Computed values

* TiPtSi$_2$ (space group Pmmm, orthorhombic), uniaxial strain ε = -2% along [010]: DFT (PBEsol) V/N 14 Å³ per atom
* Ba2BiTaO6 (space group C2/m): SCAN V/N 16 Å³ per atom